DFT results

HSE06+D3(BJ) gives a two-dimensional structure of Al2 Ga1 Te3 in C2/m, no. 12 (2 layers thick) a conduction band minimum below the vacuum level of 3.1 eV.

HISS predicts that a Ca2 O6 Os1 Sc1(010) slab in P2₁/c, no. 14 (8.4 Å slab) (remark: not the ground state) has a conduction band minimum below the vacuum level of 3.6 eV.

HISS gives a Cd3 Se1 Te2(010) slab in Cc, no. 9 (20.2 Å slab) a conduction band minimum below the vacuum level of 4.0 eV.

PBEsol gives a Cd2 Pb1 Se1 Te2(010) slab in Cm, no. 8 (4.5 Å slab) a conduction band minimum below the vacuum level of 3.5 eV.

HSE06 gives an Au1 Cd1 Cs2 O1(010) slab in P2₁/m, no. 11 (9.7 Å slab) a conduction band minimum below the vacuum level of 1.8 eV.

PBEsol gives a CdC₄N₂H₄Cl₂(100) slab in C2/m, no. 12 (17.3 Å slab) a conduction band minimum below the vacuum level of 4.1 eV.

HSE12s predicts that a two-dimensional structure of H1 Se2 Ta1 in R3m, no. 160 (1-layer) has a conduction band minimum below the vacuum level of 3.5 eV.

HSE06 predicts that the (11-20) surface of In2GeSTe2 in P3m1 (4.1 Å film) has a conduction band minimum below the vacuum level of 4.1 eV.

HSE06 predicts that a Cd1 O3 Zn2(100) slab in I-4m2, no. 119 (5.0 Å slab) has a conduction band minimum below the vacuum level of 4.1 eV.

HSE03 gives a sheet of NbCoTe2 in P3m1 (2 layers) (remark: doubtful: the run may have ended in a false, metastable or unconverged electronic or spin state) a conduction band minimum below the vacuum level of 5.1 eV.

HSE06 predicts that the (010) surface of RbCl2F in Cm (11.5 Å film) has a conduction band minimum below the vacuum level of 2.8 eV.

HSE06+SOC gives a vanadium-on-tungsten substitution (next to 5 S and 1 Te) in a sheet of S3 Te1 W2 (1/12 substitution) (remark: doubtful) a conduction band minimum below the vacuum level of 5.5 eV.

PBEsol predicts that the (100) surface of MgZnO2 in Pmmn (9.0 Å film) has a conduction band minimum below the vacuum level of 4.0 eV.

HISS gives an As3 In4 P1(100) slab in Pmn2₁, no. 31 (8.5 Å slab) a conduction band minimum below the vacuum level of 3.8 eV.

r²SCAN gives an ytterbium dibromide(010) slab in Pnnm, no. 58 (10.1 Å slab) (remark: 4f levels left out) a conduction band minimum below the vacuum level of 2.6 eV.

LDA gives a B2 N1 P1(100) slab in P-4m2, no. 115 (13.0 Å slab) a conduction band minimum below the vacuum level of 5.1 eV.